[PBEsol ΔSCF on r2SCAN+rVV10 geometries] distorted cubic TaN(100) without adsorbates, surface Ta atom (bonded to 5 N, and to Ru of the adsorbate; level with the adsorbate-free surface's top heavy atom) beside intact adsorbed Ru(EtCp)2, coverage 0.65 per nm² (remark: its lab check passed, but had no case like this; the thin slab distorts; the surface is metastable, as it has a lower form; a lower magnetic state wasn't used; partly dissociated, with a bond stretched by over 18%; the slab is probably too thin, so it may be 0.4 eV off; its calibration, in a metal, may not carry over; a bond of the surface opens): Ta 4f7/2 binding energy (referenced to the Fermi level, calibrated to one measured line) = 23.70 eV
[PBEsol ΔSCF on r2SCAN+rVV10 geometries] bare Ta(110) surface, surface Ta atom (bonded to 10 Ta, and to 2 Si of the adsorbate; level with the adsorbate-free surface's top heavy atom) beside the adsorbed product of the step Si2H6 → SiH3* + SiH3*, coverage 0.81 per nm² (remark: its lab check passed, but had no case like this; the product may have lower forms): Ta 4f7/2 binding energy (referenced to the Fermi level, calibrated to one measured line) = 21.61 eV, Ta 4f7/2 core-level shift with respect to the substrate line = 0.05 eV
[HSE06 ΔSCF on r2SCAN+rVV10 geometries] β-Si3N4(0001) with 6.0 OH and 6.0 NH per nm², Ta atom (bonded to 5 Cl, and to O of the surface) of intact adsorbed TaCl5, coverage 0.67 per nm² (remark: its lab check passed, but had no case like this; the surface is metastable, as it has a lower form; its calibration, in a metal, may not carry over; a bond of the surface opens; less sure, as electrons probably drifted into a level that the hole pulls down; less sure for a transition metal in a compound): binding energy Eb of the tantalum 4f7/2 level with respect to the vacuum level of the surface without adsorbates (calibrated to one measured line) = 32.35 eV